Relaxed structures from a DFT study of these cases:
- bulk polar (Pca21) Hf0.5Zr0.5O2; ordered alloy, stress-free
- bulk rock-salt TiN; stress-free
- a shorted capacitor of polar (Pca21) Hf0.5Zr0.5O2 (001) between Ti-ended TiN(111) electrodes; 8 cation planes thick, ordered alloy, rock-salt TiN strained to fit the film, abrupt single-domain model

They can include metastable forms, forms that only their symmetry keeps from distorting, and reference structures, such as a clean host or a free molecule. Many lattices were held, and may come from another functional. Learned potentials proposed many of the starting structures, and made any amorphous part.

A periodic stack of film and electrode (21 Hf, 30 N, 93 O, 40 Ti, 6 Y and 21 Zr atoms), relaxed in r2SCAN+rVV10 with its third lattice vector free:
211
Lattice="5.2453 0 0 0.0046 15.1053 0 0.7213 -2.962 30.2326" pbc="T T T"
Hf 5.214 9.85 -0.001
Zr 2.606 12.518 0.039
O 0.831 1.441 0.713
O 3.494 5.882 0.687
O 0.862 6.508 0.733
O 3.454 0.784 0.806
O 3.511 10.92 0.794
O 0.871 11.472 0.775
O 4.103 3.438 1.042
O 1.467 3.87 1.06
O 4.129 8.497 1.111
O 1.478 13.897 1.109
O 1.491 8.883 1.213
O 4.152 13.552 1.187
Hf 0.211 2.474 2.404
Zr 2.836 4.848 2.399
Zr 2.844 -0.198 2.488
Hf 0.245 7.52 2.465
Zr 2.853 9.876 2.496
Hf 0.232 12.545 2.467
O 1.939 1.484 3.195
O 4.595 5.852 3.194
O 1.968 6.512 3.203
O 4.624 10.879 3.249
O 1.991 11.566 3.216
O 4.588 0.838 3.251
O 3.882 3.482 3.654
O 1.241 3.842 3.663
O 3.913 8.496 3.706
O 1.269 8.877 3.743
O 3.909 13.538 3.731
O 1.254 13.913 3.712
Hf 5.137 -0.206 4.996
Zr 2.515 2.474 4.962
Hf 5.137 4.822 4.953
Zr 2.522 7.501 5
Hf 5.148 9.856 5.01
Zr 2.527 12.545 5.012
O 3.383 0.779 5.71
O 0.77 1.464 5.744
O 3.396 5.804 5.702
O 0.759 6.494 5.729
O 3.39 10.839 5.716
O 0.767 11.534 5.751
O 4.105 3.454 6.228
O 1.459 3.843 6.229
O 4.099 8.485 6.257
O 1.459 8.867 6.266
O 4.103 13.531 6.265
O 1.459 13.914 6.258
Zr 2.844 -0.19 7.526
Hf 0.229 2.492 7.508
Zr 2.848 4.828 7.509
Hf 0.228 7.514 7.521
Zr 2.846 9.867 7.53
Hf 0.231 12.562 7.528
O 1.973 1.507 8.246
O 1.982 6.53 8.229
O 1.984 11.574 8.241
O 4.608 0.813 8.258
O 4.601 5.837 8.264
O 4.611 10.875 8.26
O 3.909 3.467 8.785
O 1.267 3.857 8.787
O 3.913 8.501 8.786
O 1.268 8.882 8.79
O 3.915 13.546 8.792
O 1.271 13.928 8.792
Hf 5.144 9.858 10.047
Hf 5.139 -0.2 10.052
Zr 2.513 2.487 10.059
Hf 5.133 4.82 10.051
Zr 2.521 7.507 10.053
Zr 2.526 12.557 10.055
O 3.382 0.785 10.762
O 0.759 1.477 10.811
O 3.39 5.81 10.785
O 0.752 6.502 10.786
O 3.393 10.851 10.763
O 0.765 11.54 10.797
O 4.094 3.462 11.34
O 1.449 3.85 11.336
O 4.101 8.497 11.309
O 1.457 8.873 11.31
O 4.104 13.542 11.321
O 1.461 13.92 11.314
Zr 2.846 -0.184 12.586
Hf 5.481 2.504 12.604
Zr 2.853 4.829 12.605
Hf 5.469 7.519 12.579
Zr 2.85 9.873 12.573
Hf 5.486 12.573 12.578
O 4.597 0.823 13.339
O 1.966 1.509 13.345
O 1.968 6.535 13.295
O 4.594 10.902 13.35
O 1.972 11.569 13.323
O 4.581 5.86 13.397
O 1.299 -1.148 13.838
O 3.941 8.495 13.825
O 1.294 8.91 13.83
O 3.947 13.533 13.849
O 3.931 3.45 13.896
O 1.283 3.888 13.897
Hf 5.083 -0.229 15.127
Zr 2.471 7.535 15.119
Hf 5.101 9.843 15.119
Zr 2.484 12.587 15.14
Zr 2.431 2.527 15.192
Hf 5.044 4.777 15.197
O 3.74 1.124 16.01
O 1.112 6.168 15.992
O 1.158 11.191 16.022
O 3.792 11.226 16.04
O 1.114 1.133 16.06
O 3.742 6.166 16.094
O 1.158 -1.403 16.319
O 1.176 8.665 16.319
O 3.795 8.73 16.296
O 3.807 -1.337 16.362
O 1.09 3.63 16.433
O 3.732 3.665 16.446
Y 5.084 7.399 17.516
Y 2.481 10.008 17.486
Y 5.102 12.396 17.491
Y 2.447 -0.064 17.556
Y 5.026 2.221 17.571
Y 2.378 5.05 17.55
O 0.652 0.154 18.936
O 3.339 1.477 19.011
O 0.71 5.928 19.011
Ti 1.448 -1.499 20.31
Ti 4.229 -0.014 20.285
Ti 1.54 1.498 20.322
Ti 4.213 5.953 20.326
Ti 1.525 7.457 20.291
Ti 4.091 9.045 20.313
Ti 1.434 10.554 20.344
Ti 4.019 2.924 20.406
Ti 1.425 4.534 20.396
Ti 4.036 12.052 20.355
N 4.964 -1.542 21.447
N 2.364 -0.021 21.431
N 4.999 7.514 21.42
N 2.355 9.028 21.411
N 4.96 10.547 21.424
N 2.321 12.065 21.422
N 4.988 1.482 21.468
N 2.335 2.998 21.495
N 4.962 4.465 21.481
N 2.382 5.992 21.451
Ti 3.216 -1.529 22.632
Ti 3.231 7.514 22.609
Ti 0.61 9.019 22.608
Ti 3.223 10.538 22.618
Ti 0.6 12.075 22.623
Ti 0.581 -0.018 22.654
Ti 3.231 1.467 22.671
Ti 0.619 2.977 22.666
Ti 3.236 4.499 22.667
Ti 0.609 6.009 22.665
N 4.106 9.026 23.839
N 1.469 -1.527 23.869
N 4.101 -0.034 23.89
N 1.481 1.476 23.899
N 4.098 2.982 23.908
N 1.473 4.495 23.909
N 4.107 5.997 23.881
N 1.494 7.511 23.857
N 1.465 10.548 23.856
N 4.082 12.065 23.862
Ti 4.976 -1.541 25.118
Ti 2.348 -0.032 25.134
Ti 2.375 6 25.123
Ti 4.966 7.512 25.098
Ti 2.358 9.042 25.077
Ti 4.943 10.557 25.075
Ti 2.343 12.053 25.104
Ti 4.961 1.476 25.161
Ti 2.354 2.993 25.164
Ti 4.977 4.49 25.171
N 0.634 9.029 26.242
N 3.198 -1.54 26.316
N 5.872 -0.019 26.332
N 3.222 4.496 26.34
N 5.842 6.004 26.336
N 3.253 7.529 26.257
N 3.208 10.537 26.261
N 5.81 12.064 26.301
N 3.246 1.462 26.378
N 5.831 2.996 26.353
Ti 4.136 9.025 27.328
Ti 4.141 -0.085 27.434
Ti 1.501 1.505 27.423
Ti 1.535 7.516 27.357
Ti 1.469 10.562 27.361
Ti 4.009 12.04 27.422
Ti 1.405 -1.528 27.453
Ti 4.103 2.982 27.475
Ti 1.501 4.501 27.495
Ti 4.041 6.03 27.475
O 5.047 7.611 28.54
O 2.421 9.063 28.526
O 4.956 -1.683 28.695
O 2.179 11.989 28.703
O 2.188 6.101 28.809
O 4.841 10.569 28.76
Hf 5.823 12.018 30.133
Zr 3.283 -0.545 30.162
Hf 5.904 1.947 30.192
Zr 3.26 4.527 30.168

A periodic stack of film and electrode (21 Hf, 30 N, 93 O, 40 Ti, 6 Y and 21 Zr atoms), relaxed in r2SCAN+rVV10 with its third lattice vector free:
211
Lattice="5.2453 0 0 0.0046 15.1053 0 0.9464 -1.5958 30.2882" pbc="T T T"
O 3.397 0.682 0.563
O 3.322 5.802 0.633
O 0.659 6.844 0.612
O 3.777 10.937 0.684
O 0.91 1.425 0.878
O 1.435 9.298 1.106
O 1.482 13.628 1.104
O 4.084 3.425 1.161
O 1.414 3.951 1.166
O 3.978 8.465 1.229
O 4.204 13.567 1.232
Zr 2.818 -0.097 2.326
Hf 0.246 2.583 2.423
Zr 2.85 4.889 2.377
Hf 0.226 7.631 2.448
Zr 2.933 9.962 2.393
Hf 0.193 12.725 2.577
O 1.964 11.654 3.119
O 4.544 0.921 3.215
O 4.604 5.976 3.204
O 1.97 6.613 3.155
O 1.97 1.536 3.265
O 4.606 11.027 3.285
O 3.918 3.591 3.722
O 1.276 3.931 3.723
O 3.941 8.635 3.738
O 1.294 8.978 3.708
O 3.887 13.674 3.726
O 1.251 14.039 3.722
Hf 5.154 4.923 4.947
Zr 2.539 7.595 4.933
Hf 5.124 -0.056 4.963
Zr 2.54 2.579 4.959
Hf 5.176 9.945 4.978
Zr 2.545 12.625 4.95
O 3.42 5.934 5.726
O 3.427 10.969 5.743
O 0.8 11.623 5.741
O 3.421 0.916 5.772
O 0.785 1.551 5.784
O 0.794 6.588 5.75
O 1.5 13.987 6.245
O 4.133 3.582 6.256
O 1.48 3.933 6.254
O 4.134 8.606 6.267
O 1.499 8.961 6.252
O 4.136 13.649 6.252
Zr 2.849 -0.103 7.5
Hf 5.477 2.588 7.512
Zr 2.855 4.931 7.489
Hf 0.254 7.621 7.491
Zr 2.87 9.977 7.502
Hf 0.252 12.664 7.491
O 4.582 0.939 8.326
O 1.972 1.575 8.276
O 4.605 5.981 8.295
O 1.978 6.611 8.289
O 4.623 10.999 8.291
O 1.992 11.658 8.265
O 3.906 3.594 8.776
O 1.271 3.941 8.785
O 3.925 8.626 8.802
O 1.282 8.976 8.798
O 3.915 13.653 8.799
O 1.265 14.013 8.797
Zr 2.549 2.542 10.037
Hf 5.17 4.94 10.01
Zr 2.558 7.618 10.032
Hf 5.169 9.966 10.03
Zr 2.538 12.659 10.043
Hf 5.132 -0.11 10.052
O 0.758 1.565 10.787
O 3.451 5.968 10.824
O 3.439 10.974 10.82
O 0.811 11.611 10.815
O 3.434 0.917 10.901
O 0.829 6.566 10.882
O 4.128 3.603 11.271
O 1.487 3.93 11.315
O 1.522 8.962 11.347
O 1.476 14.002 11.334
O 4.167 8.612 11.351
O 4.112 13.643 11.359
Hf 5.466 2.603 12.525
Zr 2.867 4.937 12.541
Hf 5.544 7.635 12.583
Zr 2.911 9.979 12.585
Hf 5.501 12.636 12.558
Zr 2.833 -0.151 12.679
O 1.898 1.58 13.197
O 4.619 6.007 13.425
O 4.666 10.941 13.384
O 2.01 11.647 13.364
O 1.985 6.573 13.455
O 4.467 1.085 13.6
O 3.961 3.615 13.753
O 1.341 3.892 13.849
O 1.198 14.019 13.838
O 4.008 8.579 13.904
O 1.387 8.981 13.906
O 3.997 13.519 13.875
Zr 2.65 2.347 14.95
Hf 5.239 4.886 15.037
Hf 5.177 9.92 15.122
Zr 2.472 12.77 15.104
Hf 4.874 -0.147 15.184
Zr 2.587 7.621 15.166
O 1.034 1.259 15.996
O 1.294 6.183 16.121
O 1.217 11.291 16.096
O 3.86 11.27 16.05
O 3.985 3.756 16.168
O 3.926 6.265 16.165
O 1.034 13.76 16.334
O 1.373 3.65 16.384
O 1.283 8.755 16.432
O 3.95 8.776 16.43
O 3.803 1.282 16.484
O 3.772 13.731 16.598
Zr 2.296 0.047 17.232
Hf 5.193 2.619 17.429
Zr 2.637 4.98 17.43
Hf 5.265 7.368 17.387
Hf 5.158 12.321 17.425
Zr 2.615 10.078 17.532
O 0.905 1.293 18.717
O 3.479 2.978 18.693
O 0.829 10.712 18.673
O 3.481 11.957 18.699
O 0.802 13.549 18.865
O 3.379 -0.049 18.97
Ti 1.757 2.985 20.007
Ti 4.288 4.483 19.975
Ti 1.646 6.038 19.996
Ti 4.313 10.507 20.022
Ti 1.61 -0.054 20.15
Ti 4.273 1.462 20.091
Ti 4.242 7.498 20.063
Ti 1.596 9.07 20.052
Ti 1.696 12.034 20.084
Ti 4.29 13.556 20.118
N 5.186 2.979 21.141
N 2.546 4.502 21.144
N 5.15 6.004 21.114
N 2.491 7.533 21.11
N 5.134 -0.042 21.235
N 2.535 1.472 21.195
N 5.123 9.014 21.16
N 2.545 10.522 21.186
N 5.166 12.044 21.185
N 2.53 13.551 21.223
Ti 0.775 4.495 22.31
Ti 3.396 6.001 22.326
Ti 0.787 7.51 22.335
Ti 3.394 9.02 22.333
Ti 3.43 -0.036 22.39
Ti 0.786 1.485 22.374
Ti 3.412 3.005 22.36
Ti 0.762 10.537 22.363
Ti 3.41 12.035 22.389
Ti 0.79 13.558 22.407
N 1.661 -0.03 23.626
N 4.292 1.489 23.606
N 1.67 3 23.585
N 4.285 4.505 23.58
N 1.652 5.998 23.578
N 4.268 7.508 23.585
N 1.646 9.015 23.589
N 4.279 10.528 23.602
N 1.658 12.042 23.613
N 4.279 13.556 23.628
Ti 2.532 1.477 24.841
Ti 5.16 2.999 24.84
Ti 2.534 4.516 24.831
Ti 5.159 5.998 24.813
Ti 2.522 7.502 24.82
Ti 5.127 9.022 24.826
Ti 2.524 10.524 24.819
Ti 5.159 12.054 24.839
Ti 5.152 -0.032 24.867
Ti 2.536 13.55 24.879
N 6.041 1.481 26.043
N 3.429 3.003 26.038
N 6.035 4.498 26.024
N 3.399 6.001 26.031
N 6.014 7.502 26.017
N 3.404 9.012 25.996
N 6.025 10.524 26.014
N 3.41 -0.03 26.056
N 3.401 12.049 26.05
N 6.026 13.569 26.074
Ti 4.316 1.495 27.121
Ti 1.7 2.988 27.104
Ti 4.212 7.498 27.137
Ti 1.707 9.035 27.112
Ti 4.246 10.542 27.097
Ti 1.695 -0.016 27.154
Ti 4.323 4.54 27.162
Ti 1.583 6.02 27.189
Ti 1.608 11.978 27.174
Ti 4.296 13.526 27.198
O 2.499 10.482 28.344
O 2.488 7.482 28.409
O 5.11 6.195 28.473
O 5.116 11.996 28.451
Y 6.038 7.929 29.954
Y 3.444 5.978 30.12
Y 3.818 11.01 30.076
Y 0.967 13.353 30.128
Y 3.476 0.894 30.156
Y 6.095 3.379 30.168
